{"compound": "hexagonal WC", "space_group": "P-6m2", "system": "WC-type phase, under pure shear stress on (10-10) along [-12-10]", "method": "r2SCAN meta-GGA", "W-C bond length (most elongated bond of this type) under a shear strain of 17.5% [angstrom]": 2.270, "W-C bond length (most elongated bond of this type) under a shear strain of 21% [angstrom]": 2.285, "W-C bond length (most elongated bond of this type) under a shear strain of 24.5% [angstrom]": 2.300, "W-C bond length (most elongated bond of this type) under a shear strain of 28% [angstrom]": 2.312, "W-C bond length (most elongated bond of this type) under a shear strain of 31.5% [angstrom]": 2.323}